Calculated properties

amorphous multicomponent oxide with In, Ga and Zn cations in a mole ratio of 3:1:2, O atom (of a hydroxyl; neighbours In at 2.14 Å (which has 6 O), In at 2.31 Å (6 O), In at 2.46 Å (6 O); H at 0.977 Å; 0.98 Å from the defect) at interstitial H (charge +1; as a hydroxyl; nearest metals In at 2.6 Å, In at 2.7 Å, In at 2.8 Å, Ga at 2.8 Å and In at 2.9 Å), broadening width 1 eV, energies corrected to reproduce the experimental peak in ZnO by r²SCAN with half a core hole (remark: such values missed their lab check; a learned potential made the glass) => onset of the O K-edge absorption (where the cross-section reaches 0.25 Mb) 533.30 eV, centroid of the O K-edge absorption (over 528 to 548 eV) 539.62 eV, peak energy of the O K-edge absorption (1st of 3 peaks) 534.8 eV, peak energy of the O K-edge absorption (2nd of 3 peaks) 536.5 eV, peak energy of the O K-edge absorption (3rd of 3 peaks) 539.5 eV
In-Zn-O in the amorphous phase (In:Zn at. ratio 1:5), O atom (neighbours Zn at 1.97 Å (which has 4 O), Zn at 2.01 Å (4 O), In at 2.11 Å (5 O), In at 2.22 Å (5 O)), quenched, defect-free, sample ID 3, 1 eV broadening applied, energy calibrant: measured ZnO peak by r²SCAN with a full core hole (remark: such values missed their lab check; a learned potential made the glass) => onset of the O K-edge absorption (where the cross-section reaches 0.25 Mb) 531.60 eV, centroid of the O K-edge absorption (over 528 to 548 eV) 538.63 eV, peak energy of the O K-edge absorption (1st of 3 peaks) 535.5 eV, peak energy of the O K-edge absorption (2nd of 3 peaks) 537.2 eV, peak energy of the O K-edge absorption (3rd of 3 peaks) 544.3 eV
a-In2O3, O atom (neighbours In at 2.07 Å (which has 4 O), In at 2.11 Å (5 O), In at 2.14 Å (5 O); 2.1 Å from the defect) at an O vacancy (charge +2; the missing O was bonded to 4 In; nearest metals In at 2.2 Å, In at 2.6 Å, In at 2.7 Å, In at 2.8 Å and In at 3.6 Å), broadening width 1 eV, energies corrected to reproduce the experimental peak in ZnO by r²SCAN with a full core hole (remark: such values missed their lab check; a learned potential made the glass; includes a lasting rearrangement of the glass) => onset of the O K-edge absorption (where the cross-section reaches 0.25 Mb) 531.50 eV, centroid of the O K-edge absorption (over 528 to 548 eV) 537.92 eV, peak energy of the O K-edge absorption (1st of 4 peaks) 533.2 eV, peak energy of the O K-edge absorption (2nd of 4 peaks) 536.8 eV, peak energy of the O K-edge absorption (3rd of 4 peaks) 538.9 eV, peak energy of the O K-edge absorption (4th of 4 peaks) 544.4 eV
amorphous In-Ga-Zn oxide (In:Ga:Zn = 1:4:1), O atom (neighbours Zn at 1.97 Å (which has 4 O), Zn at 2.00 Å (5 O), Ga at 2.06 Å (5 O), In at 2.25 Å (5 O)), defect-free, quenched sample 6, rearranged to a lower form, 1 eV broadening, energy scale calibrated to ZnO's measured peak by r²SCAN with half a core hole (remark: such values missed their lab check; a learned potential made the glass) => onset of the O K-edge absorption (where the cross-section reaches 0.25 Mb) 532.19 eV, centroid of the O K-edge absorption (over 528 to 548 eV) 538.70 eV, peak energy of the O K-edge absorption (1st of 4 peaks) 534.0 eV, peak energy of the O K-edge absorption (2nd of 4 peaks) 535.4 eV, peak energy of the O K-edge absorption (3rd of 4 peaks) 537.4 eV, peak energy of the O K-edge absorption (4th of 4 peaks) 538.9 eV
low-density amorphous structure of InGaZnO4 at 5.24 grams per cubic centimetre, O atom (neighbours Ga at 1.84 Å (which has 4 O), Ga at 1.88 Å (3 O), In at 2.07 Å (5 O); 2.97 Å from the defect) at an O vacancy (charge 0; the missing O was bonded to 1 In, 1 Ga and 1 Zn; nearest metals Ga at 1.5 Å, Zn at 1.7 Å, In at 2.3 Å, Zn at 3.0 Å and Zn at 3.2 Å), broadening width 1 eV, energies corrected to reproduce the experimental peak in ZnO by r²SCAN with a full core hole (remark: such values missed their lab check; a learned potential made the glass; the structure isn't a minimum in HSE06) => onset of the O K-edge absorption (where the cross-section reaches 0.25 Mb) 532.12 eV, centroid of the O K-edge absorption (over 528 to 548 eV) 538.74 eV, peak energy of the O K-edge absorption (1st of 3 peaks) 534.6 eV, peak energy of the O K-edge absorption (2nd of 3 peaks) 537.8 eV, peak energy of the O K-edge absorption (3rd of 3 peaks) 543.3 eV
amorphous multicomponent oxide with In, Ga and Zn cations in a mole ratio of 1:2:1, O atom (neighbours Ga at 1.84 Å (which has 4 O), Ga at 1.88 Å (5 O), In at 2.18 Å (5 O)), quenched, defect-free, sample ID 5, 1 eV broadening applied, energy calibrant: measured ZnO peak by LAK with a full core hole on r²SCAN geometries (remark: such values missed their lab check; a learned potential made the glass) => onset of the O K-edge absorption (where the cross-section reaches 0.25 Mb) 531.92 eV, centroid of the O K-edge absorption (over 528 to 548 eV) 538.61 eV, peak energy of the O K-edge absorption (1st of 4 peaks) 532.9 eV, peak energy of the O K-edge absorption (2nd of 4 peaks) 535.8 eV, peak energy of the O K-edge absorption (3rd of 4 peaks) 538.0 eV, peak energy of the O K-edge absorption (4th of 4 peaks) 545.5 eV
amorphous multicomponent oxide with In, Ga and Zn cations in a mole ratio of 2:2:1, O atom (neighbours Ga at 1.89 Å (which has 5 O), Zn at 2.01 Å (5 O), In at 2.07 Å (6 O), In at 2.15 Å (6 O)), quenched, defect-free, sample ID 5, 1 eV broadening applied, energy calibrant: measured ZnO peak by r²SCAN with half a core hole (remark: such values missed their lab check; a learned potential made the glass) => onset of the O K-edge absorption (where the cross-section reaches 0.25 Mb) 532.28 eV, centroid of the O K-edge absorption (over 528 to 548 eV) 539.26 eV, peak energy of the O K-edge absorption (1st of 3 peaks) 534.8 eV, peak energy of the O K-edge absorption (2nd of 3 peaks) 539.1 eV, peak energy of the O K-edge absorption (3rd of 3 peaks) 542.7 eV
In-Zn-O in the amorphous phase (In:Zn at. ratio 1:3), O atom (neighbours Zn at 1.94 Å (which has 4 O), Zn at 1.99 Å (4 O), Zn at 2.06 Å (4 O), Zn at 2.07 Å (4 O); 3.94 Å from the defect) at an O vacancy (charge 0; the missing O was bonded to 4 Zn; nearest metals Zn at 1.2 Å, Zn at 1.5 Å, Zn at 2.6 Å, Zn at 3.0 Å and Zn at 3.0 Å), broadening width 1 eV, energies corrected to reproduce the experimental peak in ZnO by r²SCAN with half a core hole (remark: such values missed their lab check; a learned potential made the glass; it may ionize in a larger cell; includes a lasting rearrangement of the glass) => onset of the O K-edge absorption (where the cross-section reaches 0.25 Mb) 531.47 eV, centroid of the O K-edge absorption (over 528 to 548 eV) 538.69 eV, peak energy of the O K-edge absorption (the only peak) 536.6 eV
a-Ga2O3, O atom (neighbours Ga at 1.90 Å (which has 4 O), Ga at 1.90 Å (4 O), Ga at 1.98 Å (5 O)), quenched, defect-free, sample ID 8, 1 eV broadening applied, energy calibrant: measured ZnO peak by r²SCAN with a full core hole (remark: such values missed their lab check; a learned potential made the glass) => onset of the O K-edge absorption (where the cross-section reaches 0.25 Mb) 533.03 eV, centroid of the O K-edge absorption (over 528 to 548 eV) 538.90 eV, peak energy of the O K-edge absorption (1st of 3 peaks) 534.8 eV, peak energy of the O K-edge absorption (2nd of 3 peaks) 538.4 eV, peak energy of the O K-edge absorption (3rd of 3 peaks) 547.1 eV
amorphous multicomponent oxide with In, Ga and Zn cations in a mole ratio of 10:1:1, O atom (of those within 4 Å) whose 1s level changes most at an O vacancy (charge +2) by r²SCAN with a full core hole (remark: such values missed their lab check; a learned potential made the glass; some sites aren't minima in HSE06; some sites include a lasting rearrangement of the glass) => onset of the O K-edge absorption (where the cross-section reaches 0.25 Mb, with 1 eV broadening, calibrated to ZnO's measured peak, mean over 33 sites) 531.28 eV, onset of the O K-edge absorption (where the cross-section reaches 0.25 Mb, with 1 eV broadening, calibrated to ZnO's measured peak, lowest of 33 sites) 530.18 eV, onset of the O K-edge absorption (where the cross-section reaches 0.25 Mb, with 1 eV broadening, calibrated to ZnO's measured peak, highest of 33 sites) 532.14 eV, scatter (1σ) of the onset of the O K-edge absorption (over 33 sites) 0.42 eV, onset of the O K-edge absorption (where the cross-section reaches 0.25 Mb, with 1 eV broadening, calibrated to ZnO's measured peak, mean over the 3 sites where it's bonded to 2 In, 1 Ga and 1 Zn) 531.83 eV, onset of the O K-edge absorption (where the cross-section reaches 0.25 Mb, with 1 eV broadening, calibrated to ZnO's measured peak, mean over the 6 sites where it's bonded to 3 In) 530.90 eV
amorphous multicomponent oxide with In, Ga and Zn cations in a mole ratio of 1:3:2, O atom (neighbours Ga at 1.83 Å (which has 4 O), Ga at 1.89 Å (4 O), Zn at 2.18 Å (5 O), In at 2.50 Å (6 O); 3.86 Å from the defect) at an O vacancy (charge +2; the missing O was bonded to 3 Ga; nearest metals Ga at 1.9 Å, Ga at 2.1 Å, Ga at 2.4 Å, Ga at 3.3 Å and Ga at 3.3 Å), broadening width 1 eV, energies corrected to reproduce the experimental peak in ZnO by r²SCAN with a full core hole (remark: such values missed their lab check; a learned potential made the glass; includes a lasting rearrangement of the glass) => onset of the O K-edge absorption (where the cross-section reaches 0.25 Mb) 532.53 eV, centroid of the O K-edge absorption (over 528 to 548 eV) 538.34 eV, peak energy of the O K-edge absorption (1st of 3 peaks) 534.6 eV, peak energy of the O K-edge absorption (2nd of 3 peaks) 537.4 eV, peak energy of the O K-edge absorption (3rd of 3 peaks) 540.6 eV
In-Ga-O in the amorphous phase (In:Ga at. ratio 1:5), mean spectrum of 64 random O atoms, defects: none, broadening: 1 eV, energy calibration: ZnO peak (expt.) by r²SCAN with half a core hole (remark: such values missed their lab check; a learned potential made the glass) => onset of the O K-edge absorption (where the cross-section reaches 0.25 Mb) 532.68 eV, centroid of the O K-edge absorption (over 528 to 548 eV) 539.28 eV, peak energy of the O K-edge absorption (1st of 2 peaks) 535.1 eV, peak energy of the O K-edge absorption (2nd of 2 peaks) 539.2 eV
amorphous In-Ga-Zn oxide (In:Ga:Zn = 3:2:1), O atom (neighbours Ga at 1.81 Å (which has 4 O), Zn at 1.98 Å (5 O), In at 2.09 Å (5 O); 2.96 Å from the defect) at an O vacancy (charge +2; the missing O was bonded to 3 In and 1 Ga; nearest metals Ga at 2.1 Å, In at 2.3 Å, In at 2.4 Å, In at 2.8 Å and Zn at 2.9 Å), 1 eV broadening, energy scale calibrated to ZnO's measured peak by r²SCAN with half a core hole (remark: such values missed their lab check; a learned potential made the glass; includes a lasting rearrangement of the glass) => onset of the O K-edge absorption (where the cross-section reaches 0.25 Mb) 531.75 eV, centroid of the O K-edge absorption (over 528 to 548 eV) 539.06 eV, peak energy of the O K-edge absorption (1st of 2 peaks) 534.8 eV, peak energy of the O K-edge absorption (2nd of 2 peaks) 538.7 eV
In-Zn-O in the amorphous phase (In:Zn at. ratio 2:1), O atom (neighbours In at 2.07 Å (which has 6 O), In at 2.14 Å (5 O), In at 2.23 Å (6 O), In at 2.33 Å (6 O)), quenched, defect-free, sample ID 6, 1 eV broadening applied, energy calibrant: measured ZnO peak by LAK with a full core hole on r²SCAN geometries (remark: such values missed their lab check; a learned potential made the glass) => onset of the O K-edge absorption (where the cross-section reaches 0.25 Mb) 531.60 eV, centroid of the O K-edge absorption (over 528 to 548 eV) 538.39 eV, peak energy of the O K-edge absorption (1st of 3 peaks) 533.4 eV, peak energy of the O K-edge absorption (2nd of 3 peaks) 538.9 eV, peak energy of the O K-edge absorption (3rd of 3 peaks) 546.3 eV
amorphous multicomponent oxide with In, Ga and Zn cations in a mole ratio of 2:1:3, O atom (neighbours Ga at 1.83 Å (which has 4 O), Zn at 1.91 Å (4 O), In at 2.08 Å (5 O)), quenched, defect-free, sample ID 3, 1 eV broadening applied, energy calibrant: measured ZnO peak by r²SCAN with a full core hole (remark: such values missed their lab check; a learned potential made the glass) => onset of the O K-edge absorption (where the cross-section reaches 0.25 Mb) 532.06 eV, centroid of the O K-edge absorption (over 528 to 548 eV) 538.60 eV, peak energy of the O K-edge absorption (1st of 3 peaks) 535.4 eV, peak energy of the O K-edge absorption (2nd of 3 peaks) 538.3 eV, peak energy of the O K-edge absorption (3rd of 3 peaks) 542.6 eV
amorphous multicomponent oxide with In, Ga and Zn cations in a mole ratio of 2:3:1, O atom (neighbours Ga at 1.83 Å (which has 4 O), Ga at 1.85 Å (4 O), In at 2.19 Å (6 O)), quenched, defect-free, sample ID 1, 1 eV broadening applied, energy calibrant: measured ZnO peak by r²SCAN with half a core hole (remark: such values missed their lab check; a learned potential made the glass) => onset of the O K-edge absorption (where the cross-section reaches 0.25 Mb) 532.62 eV, centroid of the O K-edge absorption (over 528 to 548 eV) 539.00 eV, peak energy of the O K-edge absorption (the only peak) 536.1 eV